First-principles data

According to DFT-r2SCAN, rhombohedral YSc3Ru6Ni2 (R3m, rhombohedral) has a ρ_calc of 8.240 g/cc, a nearest-neighbor distance averaged over all atoms of 2.694 Å, a lattice parameter a of 5.124 Å, a lattice parameter c of 25.19 Å, an average nearest-neighbor distance around Sc (CN = 16) of 3.035 Å and an average nearest-neighbor distance around Y (CN = 16) of 3.060 Å.